Computed values

FrK$_4$Br$_5$ (Immm); DFT (PBEsol); formation energy: -1.8 eV atom⁻¹
CaMg$_2$N$_2$O$_8$ (P$\bar{3}$); r2SCAN meta-GGA; softest optical mode frequency at q = 0 (negative if unstable): -155.8 1/cm; relative permittivity ε$_r$ (electronic contribution, averaged over directions): 2.567; n$_∞$ (orientational average): 1.602; n$_e$ − n$_o$: -0.003
Mg5S3Se2 (Cm), +2.4% biaxial strain in the (001) plane; AK13; calculated minimum direct band gap: 5.554 eV
CaPdH$_2$ (R$\bar{3}$m); M06-2X; calculated minimum direct band gap: 3.578 eV